DFT (PBEsol) gives the (112̄0) surface plane of SnSi₄C₃Ge₂ in P3m1, No. 156 (3.5 Å film) a conduction band minimum below the vacuum level of 4.2 eV.
DFT (PBEsol) predicts that S substituting for Cl in CsLaAsCl in R3m (1 in 7) (remark: doubtful) has a total magnetization of the cell of 0.000 μ_B and a largest atomic spin magnetic moment of 0.000 μ_B.
MACE-MPA-0 (machine-learned potential) predicts that ZnSnO3 in R32 has a formation energy of -1.7 eV atom⁻¹.
r2SCAN+D3(BJ) gives 21R-carborundum a calculated maximum gap around the Fermi energy of 2.223 eV and a calculated energy of the lowest unoccupied state relative to the highest occupied state of 2.223 eV. When SiC (R3m) is measured, the band gap is 2.86 eV (21R, exciton energy gap, at 4.2 or 6 K).